Simulation summary

[PBE] Sc2InGaO6 (R3): volume = 11.9 Å³ per atom